Q: What does rev-vdW-DF2 give for the reaction Mo(CH2CHCH2)Cp(CO)2(g) + 6 O3(g) → Mo(s) + 10 CO2(g) + 5 H2(g) (remark: this method missed its lab check, putting depositions too far uphill)?
A: The ΔEel for the reaction is -44.19 eV, the Gibbs free energy of reaction at 200 °C and 1 bar partial pressure of each gas is -49.46 eV, the Gibbs free energy of reaction at 300 °C and 1 bar partial pressure of each gas is -50.44 eV and the Gibbs free energy of reaction at 400 °C and 1 bar partial pressure of each gas is -51.42 eV.

Task: estimate the optB88-vdW//rev-vdW-DF2 result for the reaction RuCp2(g) + 5 H2(g) → Ru(s) + 5 C2H4(g) (remark: this method missed its lab check, putting depositions too far uphill).
Answer: ΔEel for the reaction -0.40 eV, Gibbs free energy of reaction at 200 °C and 1 bar partial pressure of each gas 0.01 eV, Gibbs free energy of reaction at 300 °C and 1 bar partial pressure of each gas -0.05 eV and Gibbs free energy of reaction at 400 °C and 1 bar partial pressure of each gas -0.09 eV